crystal & symmetry & functional & remark & result \\
\hline
monoclinic Ni$_3$Sn$_4$(100)/tetragonal CdSiAs$_2$(110) stack & - & r²SCAN+rVV10 with HSE06 band edges & this method failed a lab check: a barrier's change between two metals on one substrate & electron injection barrier 0.849 eV; hole injection barrier 0.605 eV \\
Cd$_{0.3125}$Mg$_{0.6875}$S$_{0.8125}$Se$_{0.1875}$/In$_{0.25}$Ga$_{0.75}$P, pseudomorphic on GaAs(110) & - & HSE06 + SOC & - & barrier height for holes going from Cd$_{0.3125}$Mg$_{0.6875}$S$_{0.8125}$Se$_{0.1875}$ to In$_{0.25}$Ga$_{0.75}$P -1.40 eV; theoretical E$_g$(Cd$_{0.3125}$Mg$_{0.6875}$S$_{0.8125}$Se$_{0.1875}$) 3.24 eV; theoretical E$_g$(In$_{0.25}$Ga$_{0.75}$P) 1.90 eV \\
hexagonal InN(11-20)/orthorhombic BaMgF$_4$(010) & - & r²SCAN+rVV10 with HSE06 band edges & - & barrier height for holes going from InN to BaMgF$_4$ 4.51 eV; barrier height for electrons going from BaMgF$_4$ to InN -4.27 eV \\
tetragonal Cu$_2$S(100)/rhombohedral RbLaO$_2$(10-14) & - & r²SCAN+rVV10 with HSE06 band edges & - & barrier height for holes going from Cu$_2$S to RbLaO$_2$ 0.830 eV; barrier height for electrons going from RbLaO$_2$ to Cu$_2$S -2.60 eV \\
tetragonal KrF$_2$(101)/trigonal SiO$_2$(10-10) & - & r²SCAN+rVV10 with HSE06 band edges & - & barrier height for holes going from KrF$_2$ to SiO$_2$ 0.539 eV; barrier height for electrons going from SiO$_2$ to KrF$_2$ -2.68 eV \\
β-Mo$_2$N(001)/defect chalcopyrite ZnIn$_2$Te$_4$(100) stack & - & r²SCAN+rVV10 with HSE06 band edges & this method failed a lab check: a barrier's change between two metals on one substrate & electron injection barrier 0.863 eV; hole injection barrier 0.583 eV \\
Si$_{0.25}$Ge$_{0.75}$/Si, pseudomorphic on Si$_{0.5}$Ge$_{0.5}$(001) & - & HSE06 + SOC & - & barrier height for electrons going from Si$_{0.25}$Ge$_{0.75}$ to Si -0.582 eV; barrier height for holes going from Si$_{0.25}$Ge$_{0.75}$ to Si 0.527 eV; theoretical E$_g$(Si$_{0.25}$Ge$_{0.75}$) 0.848 eV; theoretical E$_g$(Si) 0.793 eV \\
Fm-3m ThGe(100) on P-3m1 CaMg2Bi2(0001) & - & r²SCAN+rVV10 & this method failed a lab check: work of separation & work of interfacial separation 1.22 J/m^2 \\
cubic CuI(110) covered by fcc Al(110) & - & r²SCAN+rVV10 & - & shortest nearest-neighbor distance across the interface 2.39 angstrom; interface dipole potential step ΔV -0.537 eV \\
interface between α-FeSi$_2$ and SiGe(110) & - & r²SCAN with HSE06 band edges & - & electron injection barrier 0.676 eV; hole injection barrier 0.358 eV \\
cubic CdS(110) covered by cubic DyH$_2$(110) & - & r²SCAN+rVV10 & this method failed a lab check: work of separation & work of interfacial separation 1.30 J/m^2 \\
rhombohedral NiB$_4$ & R-3m & r2SCAN & - & bulk modulus B$_0$ 258 GPa \\